r²SCAN+rVV10 predicts that SnWSSe3 in P3m1 has a volume per atom of 22.3 Å³/atom.